F on O's site in amorphous In-Ga-Zn oxide (In:Ga:Zn = 3:1:2) (at an O site originally bonded to In at 2.09 Å, In at 2.10 Å, In at 2.15 Å, Fermi level at the conduction band minimum, against ½F2 and ½O2) was studied in HSE06 (remark: a learned potential made the glass; not checked against measurements; one site in one model), where its energy of formation for charge state +1 equals -1.02 eV.
Within HSE06 ΔSCF on r²SCAN+rVV10 geometries, a surface Cl atom (bonded to Mo of the adsorbate; 2.4 Å above the adsorbate-free surface's top heavy atom) beside reacted MoO2Cl2 (turned into Cl3MoO2 (with Cl from the slab, on Si)) on Si(100)-(2×1), with one Cl on each dimer atom (coverage 0.85 per nm²) (remark: its lab check passed, but had no case like this; other products may be lower; less sure, as electrons probably drifted into a level that the hole pulls down) is found to have an E_B(Cl 2p3/2) (adsorbate-free surface E_vac = 0, calibrated to one experimental line) of 204.30 eV.